DFT results

We ran ωB97M-V//ωB97X-D3(BJ) on gaseous Co(NH2) (name: amidocobalt) (remark: spin-contaminated) and found that its contribution of cobalt 4s atomic orbitals to the molecular orbital that loses an electron on vertical ionization is 52 %, its contribution of cobalt 3d atomic orbitals to the molecular orbital that loses an electron on vertical ionization is 41 %, its contribution of nitrogen 2p atomic orbitals to the molecular orbital that loses an electron on vertical ionization is 5 % and its r.m.s. radius of the orbital that loses an electron on vertical ionisation is 1.4 angstrom.

When gaseous CoF (name: cobalt monofluoride) is calculated with ωB97M-V//ωB97X-D3(BJ) (remark: a ground state's spin is unsure; spin-contaminated), the contribution of cobalt 4s atomic orbitals to the molecular orbital that loses an electron on vertical ionization is 57 %, the contribution of cobalt 3d atomic orbitals to the molecular orbital that loses an electron on vertical ionization is 40 % and the r.m.s. radius of the orbital that loses an electron on vertical ionisation is 1.4 angstrom.